Formula & Symmetry & Case & Method & Remark & Result \\
\hline
Li$_4$BaBi$_2$ & R$\bar{3}$m & (10$\bar{1}$0) surface, 5.6 Å thick film & r²SCAN & doubtful: the cells may differ in a second way, such as a distortion that only some of them made, so their differences needn't come from the stated change & height difference between the highest and lowest nuclei in the film 7.824 Å \\
K$_2$BaTa$_3$O$_9$ & P$\bar{3}$m1 & $\mathrm{Zr_{Ta}}$ (site 2 of 2), 1 out of 6 & rMS-RPBEl & - & near-Fermi-level density of states (DOS, window half-width ≈ 0.4 eV) 0.118 states/eV per atom \\
ordered W$_{0.5}$Mo$_{0.5}$O$_3$ & Pm & $\mathrm{Cl_{O}}$ (site 1 of 6), 1 out of 24 & LDA & doubtful & total spin magnetic moment of the cell 0.112 μ_B; largest local spin magnetic moment μ$_{spin}$ 0.030 μ_B \\
ordered Cd$_{0.75}$Hg$_{0.25}$S$_{0.5}$Se$_{0.5}$ & R3m & - & HSE & - & formation enthalpy -0.63 eV/atom \\
SrScSb & I4/mmm & neutral $\mathrm{Sb_{Sc}}$, 30-atom simulation cell & rev-vdW-DF2 & - & near-Fermi-level density of states (DOS, window half-width ≈ 0.4 eV) 0.877 states/eV per atom \\
Ba$_2$SrV$_2$O$_8$ & R$\bar{3}$m & - & HSE & - & length of lattice vector a 5.766 Å; lattice parameter c 20.95 Å; mass density 4.890 g/cm3; average nearest-neighbor distance 1.898 Å; average nearest-neighbor distance around Ba (CN = 10) 2.873 Å \\
Au3Cu2 & Fmmm & - & GGA-PBEsol & - & near-Fermi-level density of states (DOS, window half-width ≈ 0.4 eV) 0.294 states/eV per atom; shear modulus (VRH average) 33.72 GPa; Young's modulus E in the Hill approximation 94.91 GPa; ν (Hill average) 0.407; longitudinal acoustic velocity (polycrystalline average) 3.658 km s⁻¹; shear sound speed (polycrystalline) 1.446 km s⁻¹ \\
CuV$_2$F$_{12}$ & P$\bar{1}$ & freestanding sheet, 2L & r²SCAN+D3(BJ)-ATM & - & valence band maximum below the vacuum level 8.26 eV \\